Calculations on one N atom replacing one O atom in amorphous In-Zn oxide (In:Zn atomic ratio 2:1) (on a fourfold O site with Zn (1.94, 2.03 Å) and In (2.19, 2.20 Å) neighbors in the pristine host, Fermi energy at the conduction band edge, with respect to ½N2 and ½O2) with r²SCAN (remark: a learned potential made the glass; not checked against measurements, and a related check on crystals missed; a single hole may be bound too weakly; one site in one model) yield a formation energy (charge 0) of 4.64 eV. Calculations on LuNiAl4 (Cmcm) (r2SCAN structure, axes a < c < b) with PBEsol + Boltzmann transport with a constant relaxation time (remark: the same calculation in r2SCAN missed its lab check on Hall coefficients for a constant mean free path; so anisotropic that a polycrystal's value can lie far from the mean) yield an ordinary weak-field Hall coefficient at 295 K (negative if electron-like) (field along a) of 2.36 ×10⁻¹⁰ m³/C, an ordinary weak-field Hall coefficient at 295 K (negative if electron-like) (field along b) of 1.07 ×10⁻¹⁰ m³/C, an ordinary weak-field Hall coefficient at 295 K (negative if electron-like) (field along c) of 0.451 ×10⁻¹⁰ m³/C and an ordinary weak-field Hall coefficient at 295 K (negative if electron-like) (averaged over directions) of 1.29 ×10⁻¹⁰ m³/C. Calculations on cleavage of CHCCHCCH* into CHCCH* and CHC* on PtSi(011) terminated by Si (axis convention b < a < c) with rev-vdW-DF2 (remark: this method missed its lab check; a much lower path may exist) yield an activation barrier from the adsorbed reactant of 2.22 eV. Calculations on the reaction W(C2H4)(CO)4(g) + e⁻ → W(CO)4(g) + C2H4⁺(g) + 2e⁻ with r2SCAN-D4//ωB97X-D3(BJ) (remark: not checked against measurements) yield a thermochemical threshold energy at 0 K of 11.96 eV.